Simulation summary

| Compound | Symmetry | System | Method | Remark | Result |
|---|---|---|---|---|---|
| rubidium niobate | Pm | in the KNbO$_3$ lattice | HSE06@PBE | - | calculated smallest direct gap 4.423 eV |
| In$_2$GaAl$_2$Sb$_5$ | Cm | - | HSE06@PBE | - | calculated smallest direct gap 0.721 eV |
| HfMn$_3$Fe$_3$SiGe$_5$ | P2 | - | AM05 | - | magnetic moment 0.72 μB per atom |
| AlGaP$_2$ | P-4m2 | uniaxial strain ε = -0.75% along [110] | GFN1-xTB (tight binding) | without LO-TO splitting | highest zone-center phonon 371 cm⁻¹ |
| hexagonal hafnium diboride | - | (0001) biaxial strain, ε = +2.4% | LDA | - | lowest optical phonon at the zone centre (negative if imaginary) 450.4 cm⁻¹ |
| TaV$_6$N$_7$ | R-3 | - | optB88-vdW | - | density of states within about 0.4 eV of the Fermi level 0.684 states/eV per atom |
| strontium cerate | P3m1 | (0001) biaxial strain, ε = -3% | SevenNet-0 (machine-learned potential) | - | volume 15.3 Å³ per atom |
| Zr6FeTe2 | P-62m | - | rSCAN | - | calculated band gap 0.00 eV |
| In3P2Sb | C2221 | - | GGA-PBEsol | - | volume 28.2 Å³ per atom |
| 1T-germanium diselenide | P-3m1 | in the SnSe$_2$ lattice | optB88-vdW | - | lowest optical phonon at the zone centre (negative if imaginary) 86.23 cm⁻¹ |
| ScInN$_2$ | C2/m | +1% biaxial strain in (001), no Poisson relaxation | LDA | - | calculated smallest direct gap 1.360 eV |
| VAlO$_3$ | R3c | moments aligned ferromagnetically | HSEsol | - | largest spin moment on one atom 1.557 μB |
| chalcopyrite CuInSe2 | I-42d | - | LDA | - | lowest optical phonon at the zone centre (negative if imaginary) 58.05 cm⁻¹ |
| Co$_3$Au$_3$Sn$_2$ | R-3m | - | GGA-PBEsol | - | magnetic moment 0.43 μB per atom |
| TiPtSe$_2$Te$_2$ | - | free-standing 2D crystal, uniaxial strain of +4% parallel to the shortest primitive vector | LDA | doubtful | electron affinity 4.60 eV |
| W$_3$MoS$_3$Se$_5$ | P3m1 | (0001) biaxial strain, ε = -2.4% | PBE+D3(BJ) | - | electron effective mass 0.53 electron masses |